Computed values

Compound; Space group; System; Functional; Remark; Energy of substitution [eV]
geikielite (MgTiO3); R-3; Ta substituting for Mg, 1 in 14; r²SCAN; doubtful; 2.73
MgCo6P4; P-6m2; Sb-for-P substitution (SbP) (9-fold site), site fraction 1/12; PET-MAD-S 1.6 (machine-learned potential); -; 3.13